First-principles data

r²SCAN+SOC run on MgAg4Al2 (R-3m) finished: DOS near EF (about ±0.4 eV) = 0.263 states/eV per atom
r²SCAN+D3(BJ) run on LaLu2TaO7 (Cmcm), W substituting for Ta, 1 in 4 finished: substitution energy = 3.58 eV
r²SCAN+SOC run on Y8C3NSe4 (R-3m) finished: DOS near EF (about ±0.4 eV) = 0.162 states/eV per atom
r2SCAN meta-GGA run on Y2ZrSb3 (I4/mmm), (001) surface, 9.0 Å film finished: DOS near EF (about ±0.2 eV) = 0.347 states/eV per atom
HSE06 hybrid DFT run on NiCu (I41/amd), (001) facet, 5.2 Å film (remark: doubtful: it includes the strain energy of another functional's geometry) finished: E_surf = 0.82 J m-2
r2SCAN meta-GGA run on Ru4Co7Ni (P3m1) finished: DOS near EF (about ±0.4 eV) = 0.957 states/eV per atom, spin polarization ratio near the Fermi energy = -25.93 %, highest spin moment of any atom = 1.911 Bohr magnetons
HSE12s+SOC run on NbAuSe2 (P63/mmc) finished: calculated energy gap = 0.00 eV
TASK run on L10 AuCu (P4/mmm), Cd atom occupying an Au lattice site, 1 in 16 finished: DOS near EF (about ±0.4 eV) = 0.254 states/eV per atom
GGA-PBEsol run on Ga2Al4P3Sb3 (Pm), neutral Al-on-Sb antisite (next to 4 Al), 48-atom cell, from the pure elements (remark: doubtful) finished: E_form = 1.90 eV
HSE06 hybrid DFT run on Zr2PtGa3 (P63/mmc), neutral Ga vacancy, 36-atom cell, from the pure elements (remark: doubtful: it includes the strain energy of another functional's geometry) finished: E_form = 2.32 eV
GGA-PBEsol run on VCr2Fe6 (Immm) (remark: doubtful) finished: mean atomic volume = 11.1 Å³ per atom
MGGAC run on CsGaBiH (P3m1), (11-20) facet, 6.8 Å film finished: electron affinity = 2.38 eV